RPBE on r2SCAN geometries gives vacancy-mediated migration of Ta in cubic zirconium monocarbide (space group Fm-3m) (on Zr's site, paired with a vacancy of Zr) (remark: not checked against measurements; a lower path may be missing; activation energies built on it missed their lab check) a migration energy for three-dimensional diffusion of 5.24 eV and a highest saddle-point energy for solute jumps, relative to the most stable solute–vacancy pair of 5.05 eV.